DFT results

Formula & System & Functional & Remark & Mo 3d5/2 core-level binding energy relative to EF (calibrated against one experimental peak) [eV] & Mo 3d5/2 BE shift from the substrate signal [eV] \\
\hline
Mo(110) with one threefold-site O atom per two top-layer Mo atoms (2×1 periodicity) & surface Mo atom (bonded to O and 10 Mo, and to Cl of the adsorbate; 1.1 Å below the adsorbate-free surface's top heavy atom; one of 2 alike) beside reacted SiCl4 (split into Cl3Si (on O) and Cl (on Mo)), adsorbed at a surface density of 0.89 × 10¹⁴ per cm² & RPBE ΔSCF on r²SCAN+rVV10 geometries & its lab check passed, but had no case like this; other products may be lower & 228.06 & 0.16 \\